DFT results

DFT-PBEsol run on Sc3Y in P63/mmc finished: V/N = 25 A^3/atom
DFT-r2SCAN run on InNaCs2I4 in P2/m finished: crystallographic density Dx = 3.948 g/cm³, average nearest-neighbor distance = 3.507 Å, a-axis lattice constant = 8.882 Å, b = 5.086 Å, cell length c = 8.966 Å, β (conventional cell) = 108.8 °
DFT-PBEsol run on MgCd3O4 in P-43m (remark: without LO-TO splitting) finished: highest-frequency Γ mode without LO–TO splitting = 496 cm^-1
PBEsol+DMFT run on TiCl2 (titanium dichloride) in R3m finished: largest lasting magnetic moment of any d shell in the paramagnetic regime = 0.061 μB, largest instantaneous d-shell magnetic moment = 1.549 μB
DFT-HSE06 run on Cs4BaSr3Bi4 in I-42m finished: calculated smallest direct gap = 1.222 eV
DFT-r2SCAN run on ZrRu2Sn in Fm-3m, +1% biaxial strain in the (001) plane, other dimensions held finished: electronic density of states near the Fermi level (within about 0.2 eV) = 0.090 states/eV per atom, ΔE vs. the undeformed cell = 4.981 meV/atom, mean in-plane stress (negative in compression) = 4.681 GPa
DFT-PBEsol run on LuYO3 in Pnma, +3% (001) biaxial strain finished: V/N = 14 A^3/atom
DFT-PBEsol run on RhAlLi2O4 in P2/m finished: average electron effective mass = 1.05 mₑ
DFT-PBEsol run on RuLiF6 in P312, under biaxial strain of +2.4% in the (0001) plane, other dimensions fixed finished: wavenumber of the lowest-lying optical phonon at the Brillouin zone centre (negative if imaginary) = 109.5 cm^-1
DFT (LDA) run on AlHf4B2Te in P-6m2, keeping the Hf4AlC2Te lattice finished: electronic density of states near the Fermi level (within about 0.2 eV) = 0.554 states/eV per atom
DFT (LDA) run on ordered In0.2Ga0.2Al0.6Sb in R3m finished: ΔHf = -0.2 eV per atom
DFT-HSE06 run on CdCuAgSiTe4 in I-4, -1% (110) biaxial strain finished: cell length c = 12.08 Å, crystallographic density Dx = 5.778 g/cm³, average nearest-neighbor distance = 2.606 Å, shortest bond length from Te to its first coordination sphere = 2.528 Å, maximum first-shell Te–neighbour separation r_max = 2.873 Å, (110) out-of-plane strain = 0.852 %